First-principles data

At the DFT-r2SCAN level, W (Pm-3n) (A15 structure, in shear on (001) along [010], other stresses relaxed) shows a relative volume change at 1.4% shear strain of 0.0 %, a relative volume change at 3.5% shear strain of 0.0 %, a relative volume change at 7% shear strain of 0.1 %, a relative volume change at 10.5% shear strain of 0.3 %, a relative volume change at 14% shear strain of 0.5 % and a relative volume change at 17.5% shear strain of 0.8 %.

According to DFT-r2SCAN, Ru (Fm-3m) (in shear on (111) along [1-10], other stresses relaxed) (remark: past the first instability in r2SCAN) has a relative volume change at 10.5% shear strain of 0.5 %, a relative volume change at 14% shear strain of 0.8 %, a relative volume change at 17.5% shear strain of 1.3 %, a relative volume change at 21% shear strain of 1.8 % and a relative volume change at 24.5% shear strain of 2.3 %.

According to DFT-r2SCAN, cubic PtAl2 (Fm-3m) (cubic fluorite, constant equitriaxial tension of 2 GPa plus stretching along [100], other σ components relaxed, Δσ and Δε taken from the equitriaxial state) has a volume change at 1% tensile strain of 0.2 %, a volume change at 2.5% tensile strain of 0.6 %, a volume change at 5% tensile strain of 1.1 % and a volume change at 7.5% tensile strain of 1.6 %.

At the r2SCAN+rVV10 level, trigonal SnS2 (P-3m1) (1T, tensile strain along [0001] with all other stresses allowed to relax) shows a volume change at 1% tensile strain of 0.9 %, a volume change at 2.5% tensile strain of 2.2 %, a volume change at 5% tensile strain of 4.5 %, a volume change at 7.5% tensile strain of 6.9 %, a volume change at 8.8% tensile strain of 8.1 % and a volume change at 9.4% tensile strain of 8.7 %.

According to DFT-r2SCAN, an ordered alloy with Sn on 1 of 16 Ge sites in Ge (Fd-3m) (neutral Ge15Sn cell of symmetry F-43m, in shear on (111) along [11-2], other stresses relaxed) has a relative volume change at 21% shear strain of -0.7 %, a relative volume change at 24.5% shear strain of -1.1 %, a relative volume change at 28% shear strain of -1.8 %, a relative volume change at 31.5% shear strain of -2.2 %, a relative volume change at 35% shear strain of -3.0 % and a relative volume change at 38.5% shear strain of -3.8 %.

At the DFT-r2SCAN level, CdS (P63mc) (wurtzite structure, in tension along [2-1-10], other stresses relaxed) shows a volume change at 1% tensile strain of 0.3 %, a volume change at 2.5% tensile strain of 0.6 %, a volume change at 5% tensile strain of 1.0 %, a volume change at 7.5% tensile strain of 1.1 %, a volume change at 10% tensile strain of 1.1 % and a volume change at 12.5% tensile strain of 0.7 %.

At the DFT-r2SCAN level, TaN (P-62m) (ε-phase structure, in tension along [0001], other stresses relaxed) (remark: past the first instability in r2SCAN) shows a volume change at 20% tensile strain of 11.9 %, a volume change at 22.5% tensile strain of 13.8 %, a volume change at 25% tensile strain of 15.6 %, a volume change at 27.5% tensile strain of 17.7 %, a volume change at 30% tensile strain of 19.5 % and a volume change at 32.5% tensile strain of 21.5 %.

At the DFT-r2SCAN level, cubic CoAl (Pm-3m) (isotropic in-plane tensile strain, (110) orientation, out-of-plane lattice spacing optimized) (remark: run without spin, though a magnetic state lies lower at the highest stress) shows a ΔV/V0 at 12% biaxial strain of 16.4 %, a ΔV/V0 at 13.1% biaxial strain of 17.5 %, a ΔV/V0 at 14% biaxial strain of 18.1 %, a ΔV/V0 at 15% biaxial strain of 18.7 % and a ΔV/V0 at 16% biaxial strain of 19.2 %.

At the DFT-r2SCAN level, cubic BAs (F-43m) (isotropic in-plane tensile strain, (100) orientation, out-of-plane lattice spacing optimized) shows a ΔV/V0 at 24% biaxial strain of 28.3 %, a ΔV/V0 at 26% biaxial strain of 28.3 % and a ΔV/V0 at 28% biaxial strain of 25.6 %.

At the DFT-r2SCAN level, hexagonal Hf (P63/mmc) (stretched along [10-10], otherwise unconstrained) shows a volume change at 1% tensile strain of 0.5 %, a volume change at 2.5% tensile strain of 1.2 % and a volume change at 5% tensile strain of 2.2 %.

At the r2SCAN+rVV10 level, BN (P63/mmc) (layered hexagonal structure, in shear on (0001) along [1-100], other stresses relaxed) shows a relative volume change at 1.4% shear strain of 0.0 %, a relative volume change at 3.5% shear strain of 0.1 %, a relative volume change at 5.2% shear strain of 0.2 %, a relative volume change at 6.1% shear strain of 0.3 %, a relative volume change at 7% shear strain of 0.4 % and a relative volume change at 8.2% shear strain of 0.5 %.

At the DFT-r2SCAN level, an ordered alloy with Os on 1 of 16 Cu sites in Cu (Fm-3m) (Cu15Os (neutral, Im-3m), loaded in tension along [110] with the transverse and shear stresses relaxed) (remark: run without spin, though a magnetic state lies lower at the highest stress) shows a volume change at 10% tensile strain of 1.0 %.